[DFT-HSE06] Ti3ZrN2 in Imma: lowest zone-center optical phonon frequency (negative if imaginary) = 63.83 cm⁻¹
[DFT-r2SCAN] Zn3Rh2La in P6/mmm, -1% axial strain in the [1-100] direction: computed band gap = 0.00 eV